{"formula": "GeO6Pd2", "case": "neutral O vacancy (V_O) (next to 3 Pd) in a sheet, 27-atom supercell", "xc": "DFT-LDA", "remark": "doubtful", "EA [eV]": 7.1}
{"formula": "KNaCdSnS4", "sg": "I-4", "case": "(100) surface, 13.9 Å film", "xc": "SCAN+rVV10", "IP [eV]": 6.2}
{"formula": "Co7Mo5W", "sg": "R3m", "case": "Hf-on-W substitution (Hf_W), 1/4 substitution", "xc": "SevenNet-0 (machine-learned potential)", "ΔE_sub [eV]": -0.5}
{"formula": "Al2Ga5InN8", "sg": "P-42m", "case": "neutral interstitial Al (Al_i), 32-atom supercell", "xc": "HSE06 hybrid DFT", "theoretical maximum gap around the Fermi energy [eV]": 1.569, "theoretical ε(lowest unoccupied) − ε(highest occupied) [eV]": 0.000}
{"formula": "KMo3Te3", "sg": "P6_3/m", "xc": "r²SCAN-L", "atomic volume [A^3/atom]": 27}
{"formula": "LaNi3Cu", "sg": "Imma", "case": "neutral Ni vacancy (8-fold site), 30-atom cell", "xc": "r2SCAN meta-GGA", "electronic DOS in a window of about ±0.4 eV centered on the Fermi energy [states/eV per atom]": 0.793}
{"formula": "Cd2ORb2Se2", "sg": "C2/m", "case": "(010) slab, d_slab = 10.6 Å", "xc": "HISS", "EA [eV]": 2.6}
{"formula": "AsCoSc2", "sg": "Amm2", "xc": "SevenNet-0 (machine-learned potential)", "atomic volume [A^3/atom]": 18}